Relaxed structures from a DFT study of the aqueous cleavage of the Si-H bond of SiH2(CH3)-H (a cluster model of hydrogen-rich SiC or SiCO) by OH⁻; 3 further explicit waters

They can include metastable forms and fragments. Learned potentials proposed many of the starting structures.

The reactants' complex (1 C, 13 H, 4 O and 1 Si atoms, charge -1, singlet), relaxed in B3LYP-D4 in a continuum of water:
19
pbc="F F F"
C -0.589 -0.805 1.5
Si -2.257 -0.51 0.713
H -3.275 -0.155 1.74
O -0.087 -0.998 -2.304
O 0.245 2.537 -0.143
O 3.056 -0.46 0.695
O 1.645 0.618 -1.22
H -0.65 -1.614 2.246
H -0.23 0.107 2.004
H 0.15 -1.091 0.736
H -2.739 -1.722 -0.001
H -2.204 0.606 -0.269
H -0.902 -0.482 -2.385
H 0.589 -0.354 -1.896
H -0.678 2.267 -0.258
H 2.51 -0.04 -0.054
H 2.404 -0.683 1.376
H 2.225 0.987 -1.902
H 0.787 1.792 -0.577

The products' complex (1 C, 13 H, 4 O and 1 Si atoms, charge -1, singlet), relaxed in B3LYP-D4 in a continuum of water:
19
pbc="F F F"
C -0.419 -2.158 -0.99
Si -1.28 -0.664 -0.259
H 1.682 -1.692 2.143
O 2.254 0.399 -0.615
O -0.798 2.737 -1.678
O 0.05 1.814 2.179
O -0.335 0.644 -0.152
H -1.113 -3.014 -1.049
H -0.053 -1.943 -2.008
H 0.444 -2.458 -0.373
H -1.812 -1.062 1.088
H -2.496 -0.387 -1.095
H 2.579 -0.196 0.076
H 1.267 0.47 -0.438
H -1.595 3.158 -1.324
H -0.099 1.36 1.293
H 0.989 2.05 2.176
H 1.383 -0.992 2.113
H -0.648 1.935 -1.088

An intermediate (1 C, 13 H, 4 O and 1 Si atoms, charge -1, singlet), relaxed in B3LYP-D4 in a continuum of water:
19
pbc="F F F"
C 1.097 -1.293 0.331
Si 1.82 0.047 -0.796
H 2.487 1.263 -0.219
O 0.128 1.048 -0.661
O -0.689 1.542 1.799
O -2.852 -0.186 1.277
O -1.977 -0.365 -1.393
H 1.117 -2.26 -0.2
H 0.069 -1.107 0.673
H 1.744 -1.407 1.217
H 3.201 -0.705 -0.947
H 1.584 0.017 -2.279
H 0.189 1.867 -1.175
H -0.026 1.161 2.393
H -0.33 1.381 0.87
H -2.127 0.408 1.577
H -2.632 -0.336 0.331
H -1.648 -1.243 -1.635
H -1.153 0.168 -1.163

An intermediate (1 C, 13 H, 4 O and 1 Si atoms, charge -1, singlet), relaxed in B3LYP-D4 in a continuum of water:
19
pbc="F F F"
C -0.611 1.312 -1.484
Si -0.192 -0.404 -2.074
H -0.309 -1.805 1.127
O 1.14 1.459 2.174
O -0.923 -1.597 -1.195
O 2.058 -1.003 1.159
O -1.419 0.278 1.969
H -0.156 2.064 -2.151
H -0.228 1.479 -0.465
H -1.702 1.472 -1.475
H -0.642 -0.597 -3.478
H 1.292 -0.577 -2.042
H 1.595 0.668 1.81
H 0.197 1.183 2.15
H -0.662 -1.684 -0.205
H 2.339 -0.964 0.231
H 1.114 -1.357 1.123
H -1.006 -0.573 1.621
H -1.887 0.646 1.204
